fluorinated wurtzite ZnO(10-10) with 11.9 F per nm², surface F atom (bonded to Si of the adsorbate; 0.1 Å above the adsorbate-free surface's top heavy atom) beside reacted SiH2Cl2 (split into ClFH2Si (with F from the slab, with no bond to the surface) and Cl (on Zn)), coverage 0.75 per nm²
functional: r2SCAN+rVV10
remark: the surface is metastable, as it has a lower form; other products may be lower
bond length F-Si (to the adsorbate): 1.62 Å